- CO adsorbed on N-precovered Rh(111) with 6.0 N atoms per nm², 1.01 nm² surface supercell: rev-vdW-DF2 (remark: the layer has a lower arrangement that the search missed) shortest bond from adsorbate C to surface Rh 1.85 Å, C-O bond length within the adsorbate 1.15 Å